crystal & space group & system & theory & remark & surface formation energy [J/m2] \\
\hline
Cd₃SSeTe & Imm2 & (100) slab, 4.4 Å film & PBEsol+D3(BJ) & doubtful: it includes the strain energy of another functional's geometry & 0.53 \\
Ti2CN & R-3m & (11-20) surface, 9.0 Å film & WC & doubtful: it includes the strain energy of another functional's geometry & 3.63 \\
Sn₂Si₃CGe₄ & Imm2 & (010) slab, 4.0 Å film & PBE & - & 0.66 \\
zinc silicon nitride & R3m & (112̄0) slab, 4.5 Å film & SevenNet-l3i5+D3(BJ) (machine-learned potential) & - & 1.74 \\
TiGeSi & Fdd2 & (100) surface, 4.9 Å film & SevenNet-0 (machine-learned potential) & - & 1.01 \\
cesium tin(IV) iodide & Fm3̄m & (111) slab, 13.3 Å film & PET-MAD-S 1.6+D3(BJ) (machine-learned potential) & - & 0.14 \\
ordered RuGe₀.₅Si₀.₅ & P2₁ & (001) slab, 9.5 Å film & PET-OMAD-S+D3(BJ) (machine-learned potential) & - & 3.27 \\
YNiC₂ & Amm2 & (010) slab, 4.5 Å film & PBEsol & - & 2.36 \\
ferrous chloride & P4₂/mnm & (100) slab, 14.9 Å film & LDA & not the ground state & 0.32 \\
Al3B2P5 & Imm2 & (100) surface, 5.4 Å film & PET-OMAD-S (machine-learned potential) & - & 1.11 \\
ZnIn2 & I4/mcm & (101) surface, 6.3 Å film & PBE & doubtful: it includes the strain energy of another functional's geometry & 0.41 \\
MnCoNi₂ & Pmmm & (110) slab, 7.9 Å film & MEAM (force field) & not the ground state & 1.59 \\